Calculated properties

Compound & System & Functional & Remark & Result \\
\hline
amorphous In-Zn oxide (In:Zn = 1:5) & O atom (bonded to 4 Zn; 2.87 Å from the defect) at an O vacancy (charge 0; the missing O was bonded to 4 Zn; nearest metals Zn at 1.6 Å, Zn at 1.8 Å, Zn at 1.8 Å, Zn at 2.2 Å and Zn at 2.7 Å) & HSE06 on r2SCAN geometries & such values missed their lab check; a learned potential made the glass; it may ionize in a larger cell & nuclear quadrupole coupling constant C_Q of ¹⁷O -2.45 MHz \\
amorphous In-Ga-Zn oxide (In:Ga:Zn = 4:1:1) & O atom (bonded to 2 In and 1 Ga; 3.40 Å from the defect) at an O vacancy holding one H (charge +1; as H on metal; the missing O was bonded to 2 In, 1 Ga and 1 Zn; nearest metals Ga at 1.6 Å, Zn at 2.1 Å, In at 2.4 Å, In at 2.5 Å and Ga at 3.2 Å) & LAK on r2SCAN geometries & such values missed their lab check; a learned potential made the glass & nuclear quadrupole coupling constant C_Q of ¹⁷O 5.26 MHz \\
amorphous In-Ga mixed oxide with a molar In-to-Ga ratio of 1:1 & O atom (bonded to 1 In and 2 Ga; 2.89 Å from the defect) at an O vacancy with one H 2.5 Å away (charge -1; as H on metal; the missing O was bonded to 3 In; the metals nearest to the vacant site are In at 1.6 Å, In at 1.9 Å, In at 2.2 Å, Ga at 3.2 Å and In at 3.5 Å) & r²SCAN & such values missed their lab check; a learned potential made the glass; metals trap two of the electrons, and in HSE06 such forms are almost never as stable as charge +1 & nuclear quadrupole coupling constant C_Q of ¹⁷O 5.93 MHz; electric field gradient asymmetry parameter 0.49 \\
amorphous Ga-Zn mixed oxide with a molar Ga-to-Zn ratio of 2:1 & O atom (bonded to 3 Ga at 1.83 to 2.03 Å), defect-free, melt-quenched sample 4 & r2SCAN with semicore states & such values missed their lab check; a learned potential made the glass; the sign means little, as η is near 1 & nuclear quadrupole coupling constant C_Q of ¹⁷O 5.11 MHz \\
amorphous In-Ga-Zn-O (In:Ga:Zn = 1:4:1) & O atom (bonded to 1 In, 1 Ga and 1 Zn; 3.58 Å from the defect) at interstitial H (charge -1; as a hydroxyl; nearest metals Ga at 2.5 Å, Zn at 2.5 Å, Ga at 2.5 Å, Ga at 2.5 Å and Ga at 2.7 Å) & LAK on r2SCAN geometries & such values missed their lab check; a learned potential made the glass; metals trap two of the electrons, and in HSE06 such forms are almost never as stable as charge +1; includes a lasting rearrangement of the glass & nuclear quadrupole coupling constant C_Q of ¹⁷O 5.21 MHz \\
amorphous In-Ga-Zn oxide (In:Ga:Zn = 3:2:1) & O atom (neighbours Ga at 1.80 Å (which has 4 O), Ga at 1.89 Å (3 O), Zn at 1.94 Å (4 O); 3.0 Å from the defect) at an O vacancy (charge 0; the missing O was bonded to 1 In, 1 Ga and 1 Zn; nearest metals Zn at 1.5 Å, Ga at 1.7 Å, In at 2.5 Å, In at 3.1 Å and Ga at 3.4 Å) & r²SCAN & such values missed their lab check; a learned potential made the glass & nuclear quadrupole coupling constant C_Q of ¹⁷O 5.20 MHz; electric field gradient asymmetry parameter 0.33 \\
amorphous In-Zn mixed oxide with a molar In-to-Zn ratio of 1:3 & O atom (bonded to 1 In and 3 Zn; 2.90 Å from the defect) at an O vacancy with one H 3.4 Å away (charge -1; as H on metal; the missing O was bonded to 4 Zn; the metals nearest to the vacant site are In at 1.8 Å, Zn at 1.9 Å, Zn at 1.9 Å, Zn at 2.7 Å and Zn at 3.1 Å) & HSE06 on r2SCAN geometries & such values missed their lab check; a learned potential made the glass; it may ionize in a larger cell; metals trap two of the electrons, and in HSE06 such forms are almost never as stable as charge +1 & nuclear quadrupole coupling constant C_Q of ¹⁷O -2.23 MHz \\
amorphous In-Ga mixed oxide with a molar In-to-Ga ratio of 1:2 & O atom (bonded to 1 In and 2 Ga; 3.44 Å from the defect) at an O vacancy holding one H (charge -1; as H on metal; the missing O was bonded to 2 In and 1 Ga; nearest metals In at 1.6 Å, Ga at 1.8 Å, In at 2.5 Å, Ga at 3.1 Å and Ga at 3.3 Å) & LAK on r2SCAN geometries & such values missed their lab check; a learned potential made the glass; metals trap two of the electrons, and in HSE06 such forms are almost never as stable as charge +1 & nuclear quadrupole coupling constant C_Q of ¹⁷O 5.02 MHz \\
amorphous In-Zn mixed oxide with a molar In-to-Zn ratio of 1:1 & O atom (bonded to 3 In and 2 Zn; to 3 In and 1 Zn without the defect; 3.66 Å from the defect) at interstitial H (charge +1; as a hydroxyl; nearest metals Zn at 2.5 Å, Zn at 2.5 Å, Zn at 2.5 Å, In at 2.7 Å and In at 2.8 Å) & LAK on r2SCAN geometries & such values missed their lab check; a learned potential made the glass; includes a lasting rearrangement of the glass & nuclear quadrupole coupling constant C_Q of ¹⁷O 2.42 MHz \\
amorphous In-Ga-Zn-O (In:Ga:Zn = 5:1:3) & O atom (bonded to 2 In and 1 Ga; to 3 In and 1 Ga without the defect; 2.78 Å from the defect) at an O vacancy with one H 2.5 Å away (charge -1; as H on metal; the missing O was bonded to 3 In and 1 Zn; the metals nearest to the vacant site are In at 1.6 Å, In at 1.8 Å, Zn at 2.7 Å, In at 2.7 Å and In at 3.3 Å) & r²SCAN & such values missed their lab check; a learned potential made the glass; metals trap two of the electrons, and in HSE06 such forms are almost never as stable as charge +1 & nuclear quadrupole coupling constant C_Q of ¹⁷O 4.95 MHz; electric field gradient asymmetry parameter 0.57 \\
amorphous In-Ga-Zn-O (In:Ga:Zn = 10:1:1) & O atom (bonded to 4 In; 3.34 Å from the defect) at an O vacancy holding one H (charge +1; as H on metal; the missing O was bonded to 3 In and 1 Ga; nearest metals Ga at 1.9 Å, In at 2.3 Å, In at 2.5 Å, In at 2.8 Å and In at 3.5 Å) & r²SCAN & such values missed their lab check; a learned potential made the glass & nuclear quadrupole coupling constant C_Q of ¹⁷O 3.60 MHz; electric field gradient asymmetry parameter 0.44 \\
amorphous Ga-Zn oxide (Ga:Zn = 1:2) & O atom (bonded to 1 Ga and 3 Zn at 1.87 to 2.45 Å), defect-free, quenched sample 5 & LAK on r2SCAN geometries & such values missed their lab check; a learned potential made the glass & nuclear quadrupole coupling constant C_Q of ¹⁷O 2.65 MHz \\